At the PBEsol level, tetragonal ordered Sn$_{0.2}$Si$_{0.8}$C [No. 119] (+1.5% isotropic strain within the (100) plane) shows an average electron effective mass of 0.30 m0.